amorphous Co35Al65, melt-quenched, begun with parallel moments, atoms at rest by PBEsol + Kubo-Greenwood (remark: this method missed its lab check on glasses; a learned potential made the glass) -> ρ0 of the parallel-spin channel alone, relative to the starting moments 400 μΩ-cm, channel-resolved ρ0, spin antiparallel to the initial moments 400 μΩ-cm
NiAl [Pm-3m], randomly placed Nb atoms on Al sites, 6.1 per 100 lattice sites, or 12% of the Al sites, begun with parallel moments, atoms at rest, averaged over directions by PBEsol + Kubo-Greenwood -> residual resistivity ρ_↑ of the spin channel parallel to the initial magnetic moments 150 μΩ-cm, ρ0↓ (↓ = spin antiparallel to the starting moments) 150 μΩ-cm
hexagonal cobalt (Co) [P6_3/mmc], O atoms randomly occupying interstitial sites, 3.1 for every 100 sites of the host lattice, starting from ferromagnetic order, stationary atoms, mean over transport directions by LDA + Kubo-Greenwood on PBEsol geometries (remark: not checked against measurements; functionals differ widely on it) -> residual resistivity ρ_↑ of the spin channel parallel to the initial magnetic moments 110 μΩ-cm, ρ0↓ (↓ = spin antiparallel to the starting moments) 61 μΩ-cm
cubic molybdenum (Mo) [Im-3m], random distribution of Mn on the Mo sublattice, 12.0 for every 100 sites of the host lattice, starting from ferromagnetic order, stationary atoms, mean over transport directions by LDA + Kubo-Greenwood on PBEsol geometries (remark: functionals differ widely on it; from only two cells) -> residual resistivity ρ_↑ of the spin channel parallel to the initial magnetic moments 65 μΩ-cm, ρ0↓ (↓ = spin antiparallel to the starting moments) 5.3 μΩ-cm